Formula, Space group, Case, Method, Remark, Result
Ti2NbMoAl12, Pmmm, "Ga substituting for Al (site 5 of 6), 1 in 24", PET-OMat-S (machine-learned potential), -, substitution energy -0.04 eV
TiMo₂WSe₈, P6̄m2, "neutral Se vacancy defect (VSe) (site 4 of 4), simulation box of 36 atoms", PBE+D3(BJ), -, "near-Fermi-level density of states (DOS, window half-width ≈ 0.4 eV) 0.209 states/eV per atom"
V₃NbTa₂N₆, P6̄, -, WC, doubtful: it includes the strain energy of another functional's geometry, enthalpy of formation -1.26 eV/atom
SnIn, P4/mmm, -, GGA-PBE, -, mass density 6.979 g/cm³; average nearest-neighbor distance ⟨dNN⟩ 3.311 Å; mean bond length at the In site for 12-fold coordination 3.404 Å; mean bond length at the Sn site for 12-fold coordination 3.404 Å